{"formula": "TiAuIn2", "sg": "P4/mmm, #123", "case": "-3.6% uniaxial strain along [001], other dimensions held", "xc": "PET-OMat-S (machine-learned potential)", "lowest zone-center optical phonon frequency (negative if imaginary) [cm-1]": 60.35}
{"formula": "Mo4Pt3Cu", "sg": "Cmm2", "xc": "GGA-PBEsol", "remark": "without LO-TO splitting", "highest-frequency Γ mode without LO–TO splitting [cm-1]": 235}
{"formula": "Nb", "sg": "Fddd", "case": "+0.75% biaxial strain in the (010) plane", "xc": "HSE", "lowest zone-center optical phonon frequency (negative if imaginary) [cm-1]": 35.78}
{"formula": "LaGaOSeS", "sg": "P21/m, #11", "xc": "MACE-MPA-0 (machine-learned potential)", "volume per atom [Å³ per atom]": 20}
{"formula": "In4GaPAs4", "sg": "Imm2", "case": "-1.6% uniaxial strain along [010]", "xc": "GGA-PBEsol", "remark": "without LO-TO splitting", "highest-frequency Γ mode without LO–TO splitting [cm-1]": 314}
{"formula": "Cs2SnSb2", "sg": "Ibam, #72", "xc": "rev-vdW-DF2", "volume per atom [Å³ per atom]": 47}
{"formula": "CuAuIn2Te4", "sg": "I-4, #82", "xc": "GGA-PBEsol", "G_Hill [GPa]": 18.19, "modulus of elasticity (Hill average) [GPa]": 48.73, "highest phonon frequency at q = 0 for the cell used in the calculation [cm-1]": 173.6, "mixing energy relative to AuInTe2 and CuInTe2 in the I-42d structure [meV per atom]": 0.974, "νH": 0.340, "polycrystalline P-wave velocity [km s⁻¹]": 3.345}
{"formula": "YZrSb", "sg": "P4/nmm, #129", "xc": "GGA-PBEsol", "volume per atom [Å³ per atom]": 25}